First-principles data

formula & system & method & remark & initial-state O 1s binding-energy shift (relative to its element's mean in the defect-free film) [eV] & initial-state O 1s binding-energy shift (relative to the same atom without the defect) [eV] \\
\hline
amorphous phase of InGaZnO$_{4}$ (270 K/ps quench) & O atom (bonded to 3 In and 1 Zn; to 2 In, 1 Ga and 1 Zn without the defect; 2.38 Å from the defect) at an O vacancy holding two H (charge +2; as one H on metal and a hydroxyl; the missing O was bonded to 3 Zn; nearest metals Zn at 1.8 Å, Zn at 2.2 Å, Zn at 2.5 Å, Zn at 3.2 Å and In at 3.7 Å) & r²SCAN & not checked against measurements; a learned potential made the glass; without the cell's charged background, about 0.2 eV higher per unit of positive charge; with the core hole its sign may differ & -0.27 & -0.09 \\